MS-B86bl run on AuNiSb(110) surface [F-43m], 8.5 Å film finished: work function Φ = 4.6 eV
HSE run on YGaI4 [C2/m], two-dimensional crystal, 2 layers finished: valence band maximum below the vacuum level = 5.7 eV
TM run on CaZn(11-20) surface [R-3m], 10.9 Å film finished: electronic DOS in a window of about ±0.2 eV centered on the Fermi energy = 0.971 states/eV per atom
optB86b-vdW run on Au2Cu3InSn6 [R-3], In_Au (q = 0) center, 24-atom cell, from the pure elements (remark: doubtful: it includes the strain energy of another functional's geometry) finished: energy of formation = 0.8 eV
PET-OMAD-S (machine-learned potential) run on Y5Bi4Se(100) surface [I4/m], 14.5 Å film finished: E_surf = 0.8 J m-2
r²SCAN run on Cm3CdO4 [Pm-3m] (remark: not the ground state) finished: cell volume per atom = 15 Å³/atom
GGA-PBEsol run on GdPdAl, film with its surfaces parallel to the (10-10) planes, about 12 Å thick, with Lu for the outermost Gd finished: net magnetic moment μ = 1.6 μB/atom
GGA-PBEsol run on lautite (CuAsS), Sn_As center, 1 in 16 finished: electronic DOS in a window of about ±0.4 eV centered on the Fermi energy = 0.154 states/eV per atom
HSE run on Ti3RhZn2 [P4mm], C_i (q = 0) center, 24-atom cell finished: electronic DOS in a window of about ±0.4 eV centered on the Fermi energy = 0.470 states/eV per atom
PET-OMat-S (machine-learned potential) run on Ba2Pt4InSn [P-3m1], Va_Pt (q = 0) center (next to 3 In and 3 Pt), 32-atom cell, from the pure elements finished: energy of formation = 0.6 eV
HSEsol run on MgCd2Hg2S5 [Imm2], (100) surface, 6.2 Å film finished: valence band maximum below the vacuum level = 6.1 eV
rev-vdW-DF2 run on Rb2AgNbS4 [Fddd], (010) surface, 16.9 Å film finished: valence band maximum below the vacuum level = 5.0 eV
HSE06+D3(BJ) run on 1T-SnSe2, P_Se center, 1 in 18 (remark: doubtful: it includes the strain energy of another functional's geometry) finished: energy of substitution = 2.2 eV
SevenNet-l3i5 (machine-learned potential) run on YRh3P [I4mm], Ag_Rh center (12-fold site), 1 in 15 finished: energy of substitution = 1.0 eV
MACE-MPA-0 (machine-learned potential) run on Pd5Au [C2/m] finished: formation enthalpy = 0.0 eV per atom
MACE-MPA-0 (machine-learned potential) run on SnSi8C [Cm] finished: cell volume per atom = 20 Å³/atom